Calculated properties

ordered Hg<sub>0.5</sub>Zn<sub>0.5</sub>Te in R3m, +3.6% biaxial strain parallel to (11-20), zero out-of-plane strain by Stillinger-Weber (force field) -> strain energy per atom 25.64 meV atom⁻¹, average in-plane stress (tensile positive) 3.535 GPa
wurtzite cadmium(II) selenide, wurtzite input cell by DFT (LDA) -> calculated VBM–CBM gap 0.63 eV; vs measured: band gap = 1.7 eV (bulk)